With HSE, we obtain for HgZn2S3 in #43 a theoretical band gap of 2.1 eV.
Calculations on LiGa2AsTe2 in #119 with r²SCAN+rVV10 yield a theoretical band gap of 1.1 eV.
Calculations on Pb4Zr3TiO12 in Cm with HSE yield a theoretical band gap of 4.0 eV.
With HSE, we obtain for Sr4SnO6 in #167 a theoretical band gap of 4.7 eV.